Calculated properties

At the DFT (PBEsol) level, zinc-blende LiI (F-43m) shows a static dielectric constant ε$_0$ of 5.0. In experiments on LiI (Fm-3m), the static permittivity is 16.85.
At the optB88-vdW level, rhombohedral Ga$_2$YScN$_4$ (R3m, no. 160) (remark: doubtful: it includes the strain energy of another functional's geometry) shows an E$_{form}$ of -1.21 eV/atom.
According to PET-MAD-S 1.6 (machine-learned potential), monoclinic AgMo$_3$ (P2/m, no. 10) (+3% uniaxial strain parallel to [100]) has a volume per atom of 16.1 Å³/atom.
According to revPBE+D3(BJ), rhombohedral Al$_2$PAs (R3m, no. 160) has a volume per atom of 20.9 Å³/atom.
According to DFT (PBEsol), orthorhombic Pb$_2$SbTaO$_6$ (Pmm2, no. 25) (at 1.5 GPa) has a CBM effective mass of 0.48 m0.
According to HSE06 hybrid DFT, an atomically thin sheet of LaNdS$_6$ has a maximum site-projected spin moment of 2.972 μ_B.
At the r2SCAN meta-GGA level, monoclinic MnIn$_2$CoO$_6$ (P2$_1$/c, no. 14) shows a net magnetic moment μ of 0.60 μB per atom.
According to HSE06 hybrid DFT, orthorhombic VNb$_3$O$_8$ (Cmmm, no. 65) ([010] axis strained by -3%, remaining dimensions unchanged) (remark: not the ground state; doubtful: the result may have an error that comes from the set-up or the analysis) has a maximum site-projected spin moment of 1.740 μ_B.
According to DFT (PBE), trigonal HgPb$_2$STe$_2$ (P3m1, no. 156) (fixed Cd$_2$HgSTe$_2$ cell) has an elastic stiffness constant C$_{11}$ of 31.53 GPa, an elastic stiffness constant C$_{12}$ of 36.64 GPa, an elastic stiffness constant C$_{13}$ of 35.26 GPa, an elastic stiffness constant C$_{33}$ of 58.30 GPa and an elastic stiffness constant C$_{44}$ of -39.91 GPa.
At the MACE-MPA-0+D3(BJ) (machine-learned potential) level, rhombohedral Sb$_4$S$_3$Te$_3$ (R3m, no. 160) shows a minimum optical phonon frequency ω$_{min}$ at the Γ point (imaginary modes negative) of 24.93 1/cm.
According to rev-vdW-DF2, orthorhombic AlBN$_2$ (Pmmn, no. 59) (at 6 GPa) has a first-shell B bond distance (max.) of 1.535 angstrom and a relative change in volume ΔV/V$_0$ of -8.742 %.
At the rev-vdW-DF2 level, trigonal Ge$_2$InGaTe$_5$ (P3m1, no. 156) shows a volume per atom of 28.3 Å³/atom.
According to DFT (PBEsol), rhombohedral Li$_2$Na$_2$TeSe (R3m, no. 160) has a Voigt–Reuss–Hill shear modulus of 10.07 GPa, a polycrystalline Young's modulus (Hill) of 26.74 GPa, an elastic stiffness constant C$_{11}$ of 37.32 GPa, an elastic stiffness constant C$_{12}$ of 20.87 GPa and an elastic stiffness constant C$_{13}$ of 18.88 GPa.
At the DFT (PBEsol) level, tetragonal HfZrO$_4$ (I-4m2, no. 119) (biaxially strained by +1.5% in the (001) plane) shows a lattice parameter a of 4.047 angstrom, a unit cell dimension c of 10.37 angstrom, a mass density of 6.527 g cm⁻³, a mean distance to the closest neighbouring atom of 2.078 angstrom, a shortest Hf–neighbor distance in the first coordination shell of 2.074 angstrom and a first-shell Hf bond distance (max.) of 2.099 angstrom.
At the CHGNet 0.3.0 (machine-learned potential) level, tetragonal NbTiO$_4$ (I-4m2, no. 119) (biaxially strained by +0.8% in the (001) plane) shows a strain energy per atom of 0.957 meV atom⁻¹ and a mean in-plane normal stress in the tension-positive convention of 1.432 GPa.
According to r2SCAN+D3(BJ), orthorhombic Mo$_2$Se$_3$Te (Imm2, no. 44) (biaxially strained by +1.5% in the (010) plane) has a volume per atom of 22.2 Å³/atom.